{"compound": "MoWSeTe₃", "space_group": "#156", "system": "neutral molybdenum vacancy (V_Mo), 24-atom cell", "method": "rev-vdW-DF2", "remark": "doubtful: the moment doesn't fit the electron count, so bands are partly filled on this k-mesh", "calculated gap between filled and empty levels [eV]": 0.000}
{"compound": "AlGa₂Sb₃", "space_group": "#156", "system": "neutral antimony vacancy (V_Sb) (next to 3 Al and 1 Ga), 24-atom cell, from the pure elements", "method": "r²SCAN", "formation energy [eV]": 3.56}
{"compound": "Al₃Ga₂P₄As", "space_group": "#8", "system": "(010) surface, 7.8 Å film", "method": "PET-MAD-S 1.6 (machine-learned potential)", "surface energy [J/m²]": 0.92}
{"compound": "Co₄SiGe", "space_group": "#11", "system": "(010) surface, 3.7 Å film", "method": "LDA", "magnetic moment [μB per atom]": 0.78}
{"compound": "CdInAlO4", "space_group": "R3m", "method": "TPSS", "remark": "doubtful: it includes the strain energy of another functional's geometry", "formation energy [eV per atom]": -1.93}
{"compound": "AlGaTi₂", "space_group": "#47", "system": "(110) surface, 9.3 Å film", "method": "PBE", "surface energy [J/m²]": 1.62}
{"compound": "ZrHfS₃Te", "space_group": "#8", "system": "two-dimensional crystal, 1 layer", "method": "LDA", "remark": "doubtful", "work function [eV]": 5.25}
{"compound": "B2 nickel monoaluminide", "system": "(110) surface, 10.1 Å film", "method": "PBEsol", "mean distance to the nearest neighbour [Å]": 2.441, "distance between the film's outermost nuclei [Å]": 8.245, "shortest distance between two atoms [Å]": 2.393}
{"compound": "In₃PAs₂", "space_group": "#156", "system": "(112̄0) surface, 6.4 Å film", "method": "HSE06", "ionization energy [eV]": 5.39}
{"compound": "SnZn₂SiN₄", "space_group": "#7", "method": "PBEsol", "remark": "doubtful", "hole mass (harmonic mean over directions) [m_e]": 0.906}
{"compound": "Mo₂WTa₂", "space_group": "#69", "method": "PET-OMat-S (machine-learned potential)", "formation energy [eV per atom]": -0.08}
{"compound": "NbTaS₄", "space_group": "#8", "system": "two-dimensional crystal, 1 layer", "method": "PBE+D3(BJ)", "density of states within about 0.2 eV of the Fermi level [states/eV per atom]": 0.762}
{"compound": "Rb2KF3", "space_group": "C2/c", "method": "PBEsol", "remark": "doubtful", "hole mass (harmonic mean over directions) [m_e]": 4.168}
{"compound": "PdNiGe2", "space_group": "Pmn21", "system": "(010) surface, 16.7 Å film", "method": "PBEsol", "surface energy [J/m²]": 1.70}
{"compound": "AgAu₃", "space_group": "#12", "system": "(010) surface, 7.2 Å film", "method": "PBEsol", "mean distance to the nearest neighbour [Å]": 2.791, "distance between the film's outermost nuclei [Å]": 5.644, "shortest distance between two atoms [Å]": 2.773}
{"compound": "MgCaH₄", "space_group": "#109", "method": "AM05", "remark": "doubtful: it includes the strain energy of another functional's geometry", "energy of mixing from MgH2 and CaH2 in the P42/mnm structure [meV/atom]": 15.94}